Simulation summary

MnFe5Cd4 (space group P4/mmm), cell parameters taken from MnFe5Ga4 by LDA -> electronic DOS in a window of about ±0.2 eV centered on the Fermi energy 1.031 states/eV per atom, spin polarisation in the vicinity of the Fermi level -6.42 %, largest local spin magnetic moment μ_spin 1.776 Bohr magnetons, magnetocrystalline anisotropy K per atom (K > 0 for an easy axis) 0.063 meV atom⁻¹, magnetocrystalline anisotropy energy density (positive for an easy axis) 0.911 MJ/m³, local orbital moment on the most magnetic species 0.050 Bohr magnetons